* Nb2V3Al [R-3m], +2.4% biaxial strain in the (11-20) plane, other dimensions held: r2SCAN density of states within about 0.2 eV of the Fermi level 1.061 states/eV per atom, energy relative to the unstrained cell 20.82 meV/atom, mean in-plane stress, positive in tension 8.598 GPa
* RbZn2AlS4 [I-42m]: PET-MAD-S 1.6+D3(BJ) (machine-learned potential) elastic constant C44 20.79 GPa, Poisson's ratio (Hill average) 0.357, longitudinal speed of sound in a polycrystal 4.543 km/s, transverse speed of sound in a polycrystal 2.139 km/s, elastic Debye temperature 255.3 K
* InAl3Bi4 [P3m1], on the lattice of InAl3Sb4: PBEsol mean distance to the nearest neighbour 2.691 Å, mean distance from the Bi site to its 4 nearest neighbours 2.709 Å
* Ce3CrN [Pm-3m], on the lattice of Ce3AlN: r2SCAN (remark: doubtful; without LO-TO splitting) highest zone-center phonon frequency 333 cm⁻¹